## low-density a-InGaZnO4 model with ρ = 5.24 g·cm⁻³, O atom (bonded to 1 In and 2 Ga; 3.00 Å from the defect) at an O vacancy holding one H (charge -1; as H on metal; the missing O was bonded to 2 Ga and 1 Zn; nearest metals Ga at 1.4 Å, Ga at 1.4 Å, Zn at 1.9 Å, Ga at 3.8 Å and In at 3.8 Å)
DFT (r2SCAN) results
remark: not checked against measurements; a learned potential made the glass; metals trap two of the electrons, and in HSE06 such forms are almost never as stable as charge +1; without the cell's charged background, about 0.2 eV higher per unit of positive charge; with the core hole its sign may differ
initial-state ΔBE(O 1s) vs. the O mean in the defect-free film: 0.17 eV
initial-state O 1s core-level shift (CLS) from the same atom's binding energy in the pristine structure: 0.05 eV